Computed values

Crystal & Symmetry & Case & measured & Functional & Remark & Result \\
\hline
TiVMnCo & P4mm & (110) surface, 4.1 Å film & - & GGA-PBE & - & density of states within about 0.2 eV of the Fermi level 1.250 states/eV per atom; spin polarisation near the Fermi level -26.25 %; largest spin moment on one atom 1.304 μB \\
HfOS & P213 & (001) surface, 8.4 Å film & - & GGA-PBEsol & - & mean distance to the nearest neighbour 2.143 Å; distance between the film's outermost nuclei 6.975 Å; shortest distance between two atoms 1.900 Å \\
intermetallic EuMg$_2$Bi$_2$ & P$\bar{3}$m1 & (0001) slab, slab thickness = 7.6 Å & - & r²SCAN+D4 & - & largest spin moment on one atom 6.590 μB \\
intermetallic PtNi$_3$Al$_4$ & C2/m & Pb on the Pt site, substitution level 1/4 & - & GGA-PBE & doubtful: it includes the strain energy of another functional's geometry & substitution energy 4.76 eV \\
Ga$_3$As$_2$Sb & Imm2 & (010) slab, slab thickness = 18.8 Å & - & GGA-PBE & - & surface energy 0.57 J/m2 \\
intermetallic Co$_3$Pt$_2$Al & P2/m & - & - & WC & - & density of states within about 0.4 eV of the Fermi level 1.222 states/eV per atom; spin polarisation near the Fermi level -61.77 %; largest spin moment on one atom 1.596 μB \\
Li$_2$TaNbO$_6$ (lithium tantalum niobium oxide) & R3 & neutral native Li interstitial, 40-site supercell, all Δμ = 0 relative to the elemental phases & - & SCAN & doubtful: it includes the strain energy of another functional's geometry & formation energy -0.32 eV \\
baddeleyite-type TiO$_2$ & - & (001) slab, slab thickness = 4.9 Å & TiO2 (rutile, P42/mnm): electron affinity = 4 eV & GGA-PBEsol & doubtful: the cells may differ in a second way, such as a distortion that only some of them made, so their differences needn't come from the stated change & electron affinity 4.69 eV \\
Pt$_8$GeSi$_7$ & Pm & - & - & r²SCAN & - & calculated band gap 0.00 eV \\
MgAgAs-type YAuPb & - & - & - & WC & - & density of states within about 0.2 eV of the Fermi level 0.080 states/eV per atom \\
PtLiAgH2 & C2/c & - & - & GGA-PBEsol & - & density 9.676 g/cm³; mean distance to the nearest neighbour 1.803 Å; lattice constant a 4.586 Å; lattice constant b 10.41 Å; lattice constant c 4.556 Å; β of the conventional cell 100.0 ° \\
rhombohedral Sb & - & (10$\bar{1}$1) slab, slab thickness = 3.6 Å & - & GGA-PBE & - & surface energy 0.21 J/m2 \\
Li$_4$CuCoO$_4$ (lithium copper cobalt oxide) & P2/m & - & - & GGA-PBE & - & lattice constant a 5.285 Å; lattice constant b 2.812 Å; lattice constant c 6.676 Å \\
MoSeTe & P6$_3$mc & 2D form, 3-layer slab & - & HSEsol & doubtful & electron affinity 5.42 eV \\
SnGe$_2$SiO$_8$ & C2/m & Cl on the O site (next to 2 Ge and 1 Si), 6.25% Cl-doped & - & r²SCAN & - & lattice constant a 9.409 Å; lattice constant b 5.867 Å; lattice constant c 4.673 Å; mean distance from the doped site to its 3 nearest neighbours 2.377 Å; change in volume per atom 11.27 % \\
K$_2$Pb$_2$PSb & P3m1 & (11$\bar{2}$0) slab, slab thickness = 8.9 Å & - & HSE06@PBE & - & ionization energy 3.83 eV \\